Zr (P6₃/mmc, no. 194), C–vacancy complex, nearest neighbors of C: 6 Zr by r2SCAN meta-GGA → Bader charge on C -2.25 e, Bader atomic volume of carbon 14.4 Å^3
amorphous InGaO_x (In/Ga = 3/1), O atom (neighbours Ga at 1.88 Å (which has 4 O), Ga at 1.89 Å (4 O), In at 2.23 Å (6 O)), non-defective cell, melt-quench realization 5, spectrum broadened by 1 eV, photon energies calibrated using the experimental ZnO peak by r²SCAN with half a core hole (remark: such values missed their lab check; a learned potential made the glass) → leading-edge position of the O K-edge XAS at σ_abs = 0.25 Mb 532.38 eV, absorption-weighted mean photon energy ⟨E⟩ at the O K edge from 528 to 548 eV 538.84 eV, O K-edge NEXAFS peak position (1st of 2) 535.1 eV, energy of the 2nd of 2 maxima in the oxygen K-edge X-ray absorption spectrum 540.4 eV
In-Ga-Zn oxide (amorphous, 3:2:1 metal atomic ratio), In atom (neighbours O at 2.06, 2.16, 2.21, 2.29, 2.35, 2.40 and 2.48 Å; nearest metal Zn at 2.88 Å; 4.09 Å from the defect) at an O vacancy holding one H (charge 0; as H on metal; the missing O was bonded to 4 In; nearest metals In at 2.1 Å, In at 2.1 Å, In at 2.1 Å, In at 2.6 Å and In at 2.9 Å) by r2SCAN meta-GGA (remark: a learned potential made the glass; it may ionize in a larger cell; this form is never the stable one in HSE06) → local s spin magnetization inside the PAW sphere 0.005 electrons, p-projected spin density integrated over the atomic PAW sphere 0.002 electrons, net spin of d character in the atom's projector augmented-wave sphere 0.001 electrons
reaction IrCl(CO)3* → IrCl(CO)2* + CO* on Si-terminated IrSi(011) (axes b < a < c) precovered with 7.6 Si per nm², 1.57 nm² of surface per periodic cell by RPBE//rev-vdW-DF2 (remark: only an estimate, as no saddle converged) → E_a,app (from the gas-phase reactant) -0.95 eV, change in transition-state energy from the clean surface, with both energies relative to the gas 0.62 eV